Simulation summary

We ran LDA+U on SrMoTeO6 (space group P312) (on the lattice of SrMnTeO6) and found that its calculated smallest direct gap is 1.181 eV. When Fe₆InGe (space group P4/mmm, #123) (shear strain of +3% between the [110] and [001] directions) is calculated with PBEsol+DMFT, the max. long-lived d moment (PM state) is 1.914 μB and the highest instantaneous on-site magnetic moment of the d electrons is 2.372 μB. When MgCN2 (space group P63/mmc) is calculated with TASK, the electron effective mass is 0.80 m0. When ordered Ti₂InSn₂.₅Ge₀.₅ (space group Cm, #8) is calculated with TM (remark: doubtful: it includes the strain energy of another functional's geometry), the enthalpy of formation is -0.3 eV/atom.